First-principles data

r2SCAN run on MoNb₃Ta (P1̄, No. 2) finished: interband ε2 at 0.5 eV = 87, interband ε2 at 0.75 eV = 48, interband ε2 at 1 eV = 27, interband ε2 at 1.25 eV = 20, interband ε2 at 1.5 eV = 19, interband ε2 at 2 eV = 22
r2SCAN run on Rh3Zn4 (R-3) finished: interband ε2 at 0.5 eV = 43, interband ε2 at 0.75 eV = 25, interband ε2 at 1 eV = 21, interband ε2 at 1.25 eV = 21, interband ε2 at 1.5 eV = 23, interband ε2 at 2 eV = 21